Simulation summary

Ti3Ni4 [R-3], (10-11) surface, ending in Ti over Ni
functional: r2SCAN
mean surface energy: 2.36 J/m²
mean tensile surface stress averaged over directions: 1.8 N/m

HoNi2Ge2 [I4/mmm], (001) surface, ending in Ge over 2 Ni and, on the other side, ending in Ho over Ge
functional: r2SCAN
mean surface energy: 1.52 J/m²
mean tensile surface stress averaged over directions: 0.2 N/m

intermetallic PrAgPb(0001) [P6_3mc], top layer a half-occupied layer of Pr, then Ag and, on the other side, top layer a half-occupied layer of Pr, then Pb
functional: r2SCAN
mean surface energy: 1.12 J/m²
mean tensile surface stress averaged over directions: -0.1 N/m

Zn2SnGeAs4 [I-4], (110) surface, ending in As over ZnGe and, on the other side, ending in ZnSnAs2 over As
functional: r2SCAN
mean surface energy: 0.68 J/m²
mean tensile surface stress averaged over directions: 0.6 N/m